Calculated properties

Compound  Case  Functional  Remark  Result
pristine Co(0001)  C atom (bonded to 4 C) of intact adsorbed tBuCOOH, at a coverage of 1.19/nm²  r2SCAN ΔSCF on r2SCAN+rVV10 geometries  not checked against measurements  initial-state part of the C 1s shift (relative to C bonded to 4 C in gaseous tBuCOOH, after adding the adsorbate-free surface's work function) 1.57 eV
α-cristobalite SiO2(101) with 4.9 single silanols per nm²  C atom (bonded to 3 H and Al; one of 5 alike) of intact adsorbed Al2Me6, coverage 0.61 per nm²  r2SCAN ΔSCF on r2SCAN+rVV10 geometries  not checked against measurements; partly dissociated, with a bond stretched by over 18%  initial-state part of the C 1s shift (relative to C bonded to 3 H and Al in gaseous Al2Me6) 0.19 eV
hydroxylated hexagonal La$_2$O$_3$(0001) (10.0 OH/nm²)  C atom (bonded to 3 H and C; one of 2 alike) of intact adsorbed iPrOH, at a coverage of 0.83/nm²  r2SCAN ΔSCF on r2SCAN+rVV10 geometries  not checked against measurements; one of several forms of this termination; the surface is metastable, as it has a lower form  initial-state part of the C 1s shift (relative to C bonded to 3 H and C in gaseous iPrOH, a mean over 2 such atoms) -0.22 eV
clean ($\bar{1}$11)-oriented monoclinic HfO$_2$ surface  C atom (in C5H7O2; bonded to O and 2 C; one of 2 alike) of reacted acetylacetone (enol) (split into C5H7O2 (on Hf) and H (on O)), at a coverage of 0.76/nm²  r2SCAN ΔSCF on r2SCAN+rVV10 geometries  not checked against measurements; other products may be lower  initial-state part of the C 1s shift (relative to C bonded to O and 2 C in gaseous Hacac, C-O 1.25 Å, C-C 1.43 to 1.50 Å) 0.84 eV
SiO2 on the polar faces of 4H-SiC  C atom (bonded to 3 Si at 1.78 Å; 2.0 Å from the defect's centre; 3.2 Å into the 4H-SiC from the interface at the C face (000-1) of 4H-SiC) at a Si vacancy (charge -3; spin moment 1 μB; 3.8 Å into the 4H-SiC from the interface at the C face (000-1) of 4H-SiC) in a stack  PBEsol ΔSCF on HSE06 geometries  atoms' shifts narrowly missed their lab check; one small model of the interface  initial-state term of ΔE$_B$(C 1s) relative to the same atom in the defect-free model -2.61 eV; screening part of the defect-induced C 1s core-level shift (same atom, with vs. without the defect) -0.33 eV
bare cubic TaN(100), distorted  C atom (bonded to 3 H and C; one of 2 alike) of intact adsorbed AlMe2(OiPr), coverage 0.65 per nm²  r2SCAN ΔSCF on r2SCAN+rVV10 geometries  not checked against measurements; the thin slab distorts; the surface is metastable, as it has a lower form; the slab is probably too thin, so it may be 0.4 eV off  initial-state part of the C 1s shift (relative to C bonded to 3 H and C in gaseous AlMe2(OiPr), after adding the adsorbate-free surface's work function) 0.62 eV
bare zinc-blende ZnS(110)  C atom (bonded to H and 2 C) of intact adsorbed acetylacetone (enol), at a coverage of 0.82/nm²  r2SCAN ΔSCF on r2SCAN+rVV10 geometries  not checked against measurements  initial-state part of the C 1s shift (relative to C bonded to H and 2 C in gaseous Hacac) 1.74 eV
pristine Ag(111)  C atom (in C2H5Zn; bonded to 3 H and C) of the adsorbed product of the step ZnEt2 → ZnEt* + Et*, at a coverage of 0.87/nm²  r2SCAN ΔSCF on r2SCAN+rVV10 geometries  not checked against measurements; the product may have lower forms  initial-state part of the C 1s shift (relative to C bonded to 3 H and C in gaseous ZnEt2, after adding the adsorbate-free surface's work function) 0.33 eV
amorphous Si$_3$N$_4$ with NH$_2$ and NH surface densities of 4.3 and 4.3 nm⁻², respectively  C atom (in a molecule with no bond to the surface; bonded to 3 F and C; one of 2 alike) of intact adsorbed hexafluoroacetylacetone (enol), at a coverage of 0.86/nm²  r2SCAN ΔSCF on r2SCAN+rVV10 geometries  not checked against measurements; one small patch, and a learned potential made the glass; the surface is metastable, as it has a lower form; at best metastable, as a reacted form is lower  initial-state part of the C 1s shift (relative to C bonded to 3 F and C in gaseous Hhfac, a mean over 2 such atoms) -0.57 eV
W(110)-(2×1)-O (θ = 1/2, 3-fold hollow sites)  C atom (in C3H9Si; bonded to 3 H and Si; one of 3 alike) of the adsorbed product of the step SiMe3(NMe2) → SiMe3* + NMe2*, at a coverage of 0.88/nm²  r2SCAN ΔSCF on r2SCAN+rVV10 geometries  not checked against measurements; the product may have lower forms  C 1s BE shift (initial-state only, adsorbate-free surface WF added, vs. C bound to 3 H and Si in TMSDMA gas) 1.35 eV
Ir(111), with a quarter layer of O in fcc hollows (2×2)  C atom (bonded to H, 2 C and Ir; one of 7 alike) of intact adsorbed (1,5-cyclooctadiene)(ethylcyclopentadienyl)iridium, coverage 0.98 per nm²  r2SCAN ΔSCF on r2SCAN+rVV10 geometries  not checked against measurements  initial-state part of the C 1s shift (relative to C bonded to H, 2 C and Ir in gaseous Ir(EtCp)(cod), a mean over 7 such atoms, after adding the adsorbate-free surface's work function) 1.97 eV
hydroxylated α-Al2O3(0001), with 15.3 bridging OH per nm²  C atom (in C2H6Al; bonded to 3 H and Al; C-Al 2.02 Å) of the adsorbed product of the step O-SiMe3* + Al2Me6 → O-Al2Me5* + SiMe4 (earlier: SiMe3(NMe2) binds at O-H and loses NMe2 as HNMe2), coverage 0.73 per nm²  r2SCAN ΔSCF on r2SCAN+rVV10 geometries  not checked against measurements; the product may have lower forms  initial-state part of the C 1s shift (relative to C bonded to 3 H and Al in gaseous Al2Me6) -0.08 eV
buckled-dimer Si$_{0.5}$Ge$_{0.5}$(100)p(2×2) surface without adsorbates  C atom (bonded to H and 2 C; one of 5 alike) of intact adsorbed aniline, at a coverage of 0.82/nm²  r2SCAN ΔSCF on r2SCAN+rVV10 geometries  not checked against measurements; one random arrangement of the alloy  initial-state part of the C 1s shift (relative to C bonded to H and 2 C in gaseous aniline, a mean over 5 such atoms) 1.67 eV
hydroxylated anatase TiO$_2$(001) surface (4.7 terminal OH/nm²)  C atom (in CHO2; bonded to H and 2 O) of the adsorbed product of the step OH* + HCOOH → O2CH* + H2O, at a coverage of 0.78/nm²  r2SCAN ΔSCF on r2SCAN+rVV10 geometries  not checked against measurements; the real surface's full reconstruction is left out; the product may have lower forms  ΔBE_i(C 1s) vs. gas-phase HCOOH, C bonded to H and 2 O 1.23 eV
unpassivated silicon (100) in the p(2×2) tilted-dimer structure  C atom (bonded to H and 2 C; one of 2 alike) of intact adsorbed benzotriazole, at a coverage of 0.85/nm²  r2SCAN ΔSCF on r2SCAN+rVV10 geometries  not checked against measurements  initial-state part of the C 1s shift (relative to C bonded to H and 2 C in gaseous benzotriazole, a mean over 2 such atoms) 1.29 eV
bare Cu(100)  C atom (bonded to 3 H and C) of intact adsorbed acetic acid, coverage 0.99 per nm²  r2SCAN ΔSCF on r2SCAN+rVV10 geometries  not checked against measurements  initial-state component of the C 1s binding-energy shift with respect to C bonded to 3 H and another C in the free AcOH molecule (vacuum-referenced by adding the adsorbate-free surface's work function) 1.01 eV
clean TiN(100) slab  C atom (bonded to 2 H, N and C; C-N 1.45 Å, C-C 1.53 Å) of intact adsorbed Hf(NEtMe)4, at a coverage of 0.56/nm²  r2SCAN ΔSCF on r2SCAN+rVV10 geometries  not checked against measurements  initial-state part of the C 1s shift (relative to C bonded to 2 H, N and C in gaseous Hf(NEtMe)4, after adding the adsorbate-free surface's work function) 0.14 eV
pristine Pd(111)  C atom (bonded to 3 H and C) of intact adsorbed acetic acid, at a coverage of 0.95/nm²  r2SCAN ΔSCF on r2SCAN+rVV10 geometries  not checked against measurements  initial-state component of the C 1s binding-energy shift with respect to C bonded to 3 H and another C in the free AcOH molecule (vacuum-referenced by adding the adsorbate-free surface's work function) 1.03 eV
pristine NiSi(010) in the Pnma setting with b as the smallest lattice parameter  C atom (bonded to 3 H and N; C-N 1.45 Å; one of 8 alike) of intact adsorbed Ta(NMe2)5, at a coverage of 0.44/nm²  r2SCAN ΔSCF on r2SCAN+rVV10 geometries  not checked against measurements; the thin slab distorts; the surface is metastable, as it has a lower form; at best metastable, as a reacted form is lower  initial-state part of the C 1s shift (relative to C bonded to 3 H and N in gaseous Ta(NMe2)5, after adding the adsorbate-free surface's work function) 2.15 eV
clean ($\bar{1}$11)-oriented monoclinic ZrO$_2$ surface  C atom (bonded to O and Co; one of 5 alike) of intact adsorbed dicobalt hexacarbonyl tert-butylacetylene, at a coverage of 0.75/nm²  r2SCAN ΔSCF on r2SCAN+rVV10 geometries  not checked against measurements; at best metastable, as a reacted form is lower  initial-state part of the C 1s shift (relative to C bonded to O and Co in gaseous CCTBA, a mean over 6 such atoms) -0.20 eV
In$_2$O$_3$(111) (bixbyite, clean surface)  C atom (bonded to H, N and C; one of 2 alike) of intact adsorbed pyridine, at a coverage of 0.56/nm²  r2SCAN ΔSCF on r2SCAN+rVV10 geometries  not checked against measurements  initial-state part of the C 1s shift (relative to C bonded to H, N and C in gaseous pyridine) 1.47 eV
wurtzite ZnO(10$\bar{1}$0) hydroxylated to 3.0 terminal and 3.0 bridging OH plus 3.0 adsorbed H$_2$O per nm²  C atom (in C5H7O2; bonded to O and 2 C; one of 2 alike) of reacted acetylacetone (enol) (split into C5H7O2 (on Zn) and H (on O)), at a coverage of 0.75/nm²  r2SCAN ΔSCF on r2SCAN+rVV10 geometries  not checked against measurements; other products may be lower  initial-state part of the C 1s shift (relative to C bonded to O and 2 C in gaseous Hacac, C-O 1.25 Å, C-C 1.43 to 1.50 Å) 0.08 eV